Simulation summary

According to ωB97M-V/SMD//B3LYP-D4, Si–Cl bond scission by HF2⁻(aq) in the Si(SiH3)3–Cl cluster representing a halogen-etched Si surface (3 additional explicit water molecules, 1 M etchant, direct pathway without adduct formation) (remark: this method missed its lab check; no saddle was found, so a constrained structure stands in for it) has a Gibbs free energy of the transition state (Si–F formation, Si–Cl cleavage) relative to the separated reactants at 25 °C of 56.3 kJ mol⁻¹.
At the ωB97M-V/C-PCM//B3LYP-D4 level, the oxidation of the Ge–H bond in the Ge cluster model GeH(GeH3)2-H by H2O2 in aqueous solution (one-step oxidation pathway at c_etchant = 1 M, model with 3 additional explicit H₂O) (remark: this method missed its lab check; probably too high, as this functional overestimates saddles with a long O-O bond) shows a Gibbs free energy of activation relative to the separated reactants at 25 °C (Ge–O and H–O forming, Ge–H and O–O breaking, 4 H transferred) of 172.5 kJ mol⁻¹.
According to r2SCAN-D4/SMD//B3LYP-D4, Y(OH)2(H2O)–OY(OH)2(H2O) + H2O (aqueous Y–O cleavage, Y2O3 cluster model) (hydrolytic cleavage in neat water with 3 additional explicit waters) (remark: this method missed its lab check; in ωB97M-V/SMD it lies below a neighboring minimum, so is no barrier from that side; includes the metal's uptake of water; the metal may hold too few waters; forms with a further bridge, which can be much lower, were left out) has a transition-state Gibbs energy with respect to the separated reactants (Y–O scission, 25 °C) of -18.6 kJ mol⁻¹.
According to r2SCAN-D4/SMD//B3LYP-D4, the Si-O bond-breaking step in wet etching of low-k SiCOH (modeled by the Si(CH3)3-OH cluster) by H3PO4 in water (3 additional explicit water molecules, 1 M etchant, direct pathway without adduct formation) (remark: this method missed its lab check; a structure keeps a stray imaginary mode) has a Gibbs energy of the transition state relative to the separated reactants (Si-O forms and Si-O breaks, 25 °C) of 94.0 kJ/mol.